α-Al2O3 in R-3c, C on O's site next to Si on Al's site, in its lowest form at each charge by DD-r2SCAN (remark: the supercell may bias an open shell's anisotropy; not checked against measurements) -> P$_{min}$ (q = 0), lowest principal value of the elastic dipole tensor P$_{ij}$ (P > 0 for expansion) -0.1 eV, P$_{2}$ (q = 0), elastic dipole tensor eigenvalue with P$_{1}$ ≤ P$_{2}$ ≤ P$_{3}$ (positive for expansion) 5.7 eV, elastic dipole tensor, max. principal value (q = 0, > 0 for expansion) 8.6 eV
hexagonal La2O3 in P-3m1, Hf on La's site next to Y on La's site, in its lowest form at each charge by HSE06 (remark: not checked against measurements) -> lowest principal value of the defect elastic dipole, q = -1, Fermi energy at the valence-band maximum (expansion positive) -6.4 eV, P$_{2}$ (principal elastic dipole components ordered P$_{1}$ ≤ P$_{2}$ ≤ P$_{3}$, positive = expansive), q = -1, E$_{F}$ = E$_{VBM}$ -0.2 eV, most positive principal value of the elastic dipole tensor for charge state -1, Fermi level pinned at the VBM (positive for an expansive defect) 2.4 eV
alpha-quartz SiO2 in P3221, C on Si's site next to Mg on Si's site, in its lowest form at each charge by r2SCAN (remark: not checked against measurements) -> lowest principal value of the defect elastic dipole, q = -2, Fermi energy at the valence-band maximum (expansion positive) -4.9 eV, P$_{2}$ (principal elastic dipole components ordered P$_{1}$ ≤ P$_{2}$ ≤ P$_{3}$, positive = expansive), q = -2, E$_{F}$ = E$_{VBM}$ -3.0 eV, most positive principal value of the elastic dipole tensor for charge state -2, Fermi level pinned at the VBM (positive for an expansive defect) 4.0 eV
sinoite (Si$_{2}$N$_{2}$O), defect pair of Al replacing Si and Al replacing Si, in its lowest form at each charge by HSE06 (remark: the supercell may bias an open shell's anisotropy; not checked against measurements) -> lowest principal value of the defect elastic dipole, q = +1, Fermi energy at the valence-band maximum (expansion positive) 5.8 eV, P$_{2}$ (principal elastic dipole components ordered P$_{1}$ ≤ P$_{2}$ ≤ P$_{3}$, positive = expansive), q = +1, E$_{F}$ = E$_{VBM}$ 11.1 eV, most positive principal value of the elastic dipole tensor for charge state +1, Fermi level pinned at the VBM (positive for an expansive defect) 14.3 eV
α-GaN, defect pair of an interstitial H atom and Ca replacing Ga, in its lowest form at each charge by HSEsol (remark: not checked against measurements) -> P$_{min}$ (q = 0), lowest principal value of the elastic dipole tensor P$_{ij}$ (P > 0 for expansion) 14.3 eV, P$_{2}$ (q = 0), elastic dipole tensor eigenvalue with P$_{1}$ ≤ P$_{2}$ ≤ P$_{3}$ (positive for expansion) 17.0 eV, elastic dipole tensor, max. principal value (q = 0, > 0 for expansion) 17.9 eV
Si-I, defect pair of an interstitial Cr atom and Au at a substitutional site, in its lowest form at each charge by r2SCAN -> lowest principal value of the defect elastic dipole, q = -1, Fermi energy at the valence-band maximum (expansion positive) 1.3 eV, P$_{2}$ (principal elastic dipole components ordered P$_{1}$ ≤ P$_{2}$ ≤ P$_{3}$, positive = expansive), q = -1, E$_{F}$ = E$_{VBM}$ 6.0 eV, most positive principal value of the elastic dipole tensor for charge state -1, Fermi level pinned at the VBM (positive for an expansive defect) 8.8 eV
anatase (TiO$_{2}$), interstitial Cu atom, in the lowest form on its migration path by PBEsol (remark: not checked against measurements) -> lowest principal value of the defect elastic dipole, q = +1, Fermi energy at the valence-band maximum (expansion positive) 7.5 eV, P$_{2}$ (principal elastic dipole components ordered P$_{1}$ ≤ P$_{2}$ ≤ P$_{3}$, positive = expansive), q = +1, E$_{F}$ = E$_{VBM}$ 8.6 eV, most positive principal value of the elastic dipole tensor for charge state +1, Fermi level pinned at the VBM (positive for an expansive defect) 8.6 eV
ordered Hf$_{0.5}$Zr$_{0.5}$O$_{2}$ in Pc, defect pair of W replacing Hf and La replacing Zr, an ordered alloy, in its lowest form at each charge by DD-r2SCAN (remark: not checked against measurements) -> lowest principal value of the defect elastic dipole, q = +1, Fermi energy at the valence-band maximum (expansion positive) 8.5 eV, P$_{2}$ (principal elastic dipole components ordered P$_{1}$ ≤ P$_{2}$ ≤ P$_{3}$, positive = expansive), q = +1, E$_{F}$ = E$_{VBM}$ 12.1 eV, most positive principal value of the elastic dipole tensor for charge state +1, Fermi level pinned at the VBM (positive for an expansive defect) 19.6 eV